La₂LiO₆Ta (P2₁/c, #14) / r2SCAN meta-GGA / magnetization M: 0.00 μ_B/atom
H₂Hf₃Mg₂N₈Ta₂ (Fmmm, #69) / r2SCAN meta-GGA / bulk modulus B0: 232 GPa
CuHgPCl (P21/c) / r2SCAN+rVV10 / enthalpy of formation: -0.30 eV atom⁻¹
tetragonal lead(II) titanate (P4mm, #99) / r2SCANh / magnetization M: 0.00 μ_B/atom